[PET-OMAD-S (machine-learned potential)] Al4Bi2PSb (11-20) [#156], 6.5 Å film: surface energy = 0.45 J m⁻²
[PBE] Bi4PO4Cl [C2/m], (010) surface, 3.9 Å film: surface energy = 0.35 J m⁻²
[PBE] tetragonal HfO2 (100), 7.1 Å film (remark: doubtful: it includes the strain energy of another functional's geometry): surface energy = 1.23 J m⁻²
[PBE] Co2Cu (001) [#10], 6.1 Å film (remark: doubtful: it includes the strain energy of another functional's geometry): surface energy = 1.92 J m⁻²
[PBEsol] GeMgO3 (100) [#12], 16.0 Å film: surface energy = 0.94 J m⁻²
[r2SCAN] CGe4Si3 (11-20) [#156], 5.6 Å film: surface energy = 0.74 J m⁻²
[PBEsol] Ta2AsP [Imm2], (100) surface, 8.4 Å film: surface energy = 2.74 J m⁻²
[r2SCAN] AlAsGaN (11-20) [#156], 3.6 Å film: surface energy = 0.13 J m⁻²
[PET-OMAD-S (machine-learned potential)] CdGe2Li2Sn (11-20) [#160], 4.5 Å film: surface energy = 0.55 J m⁻²
[PET-OMat-S (machine-learned potential)] PtNiAlAs [Pmn21], (100) surface, 3.7 Å film: surface energy = 0.95 J m⁻²
[r2SCAN] C3GeSi3Sn (11-20) [#156], 5.0 Å film: surface energy = 1.25 J m⁻²
[MS2] 4H-Ag (0001) [#194], 11.8 Å film (remark: doubtful: it includes the strain energy of another functional's geometry): surface energy = 1.02 J m⁻²; vs expt.: Ag (Fm-3m): mean surface energy = 1.14 J/m² (crystal-vapour)
[PBE+D4] wurtzite AsGa (11-20), 4.0 Å film (remark: doubtful: it includes the strain energy of another functional's geometry): surface energy = 0.69 J m⁻²; vs expt.: AsGa (F-43m): surface energy = 0.73 J/m² (single crystal, (110) face, indentation bend fracture)
[r2SCAN] GePtRuSi (001) [#4], 9.9 Å film: surface energy = 1.61 J m⁻²
[rigid-ion Morse (force field)] Mg2O4Sn (010) [#55], 9.8 Å film: surface energy = 1.22 J m⁻²
[PBE] Nb5Sb4 [I4/m], (001) surface, 5.4 Å film: surface energy = 1.45 J m⁻²
[optB88-vdW] Mo2W5 (001) [#12], 10.5 Å film (remark: doubtful: it includes the strain energy of another functional's geometry): surface energy = 3.62 J m⁻²
[MACE-MPA-0 (machine-learned potential)] AlO3Sc perovskite (001), 4.9 Å film: surface energy = 1.52 J m⁻²
[PBE+rVV10L] O2Ti (001) [#62], 9.1 Å film (remark: doubtful: it includes the strain energy of another functional's geometry): surface energy = 0.81 J m⁻²; vs expt.: O2Ti (rutile, P42/mnm): mean surface energy = 2.2 J/m² (surface enthalpy)
[PBE+D3] O4SiSn (100) [#31], 8.9 Å film (remark: doubtful: it includes the strain energy of another functional's geometry): surface energy = 1.42 J m⁻²
[MACE-MPA-0 (machine-learned potential)] AgCuIn4 (100) [#97], 6.8 Å film: surface energy = 0.49 J m⁻²
[PBEsol] CdPbPt (110) [#216], 6.9 Å film: surface energy = 0.81 J m⁻²
[optB88-vdW] CoRuSi2 (110) [#123], 4.1 Å film (remark: doubtful: it includes the strain energy of another functional's geometry): surface energy = 1.39 J m⁻²
[PBE+D3(BJ)] In2NP (11-20) [#156], 7.6 Å film (remark: doubtful: it includes the strain energy of another functional's geometry): surface energy = 0.64 J m⁻²
[r²SCAN+SOC] AuGaLi2 (110) [#216], 6.5 Å film (remark: doubtful: it includes the strain energy of another functional's geometry): surface energy = 0.94 J m⁻²
[PBEsol] 3R-AgInO2 (11-20), 8.2 Å film: surface energy = 0.96 J m⁻²
[PBE] AuC4IrRb4 (11-20) [#164], 11.0 Å film: surface energy = 0.26 J m⁻²
[PBEsol] IrRu (11-20) [#187], 6.8 Å film: surface energy = 3.66 J m⁻²
[r²SCAN+D3(BJ)-ATM] Al2Ca3GaSb (100) [#44], 8.6 Å film (remark: doubtful: it includes the strain energy of another functional's geometry): surface energy = 0.89 J m⁻²
[r2SCAN] CaO6SrTi2 (100) [#121], 5.4 Å film: surface energy = 1.00 J m⁻²
[PBEsol] Ti [P6/mmm], (0001) surface, 3.7 Å film: surface energy = 2.05 J m⁻²; vs expt.: Ti (phase not stated): mean surface energy = 1.7 J/m² (high temperature, printed temperature unit doubtful)
[SevenNet-0 (machine-learned potential)] CClLaN2 (010) [#11], 8.0 Å film: surface energy = 0.46 J m⁻²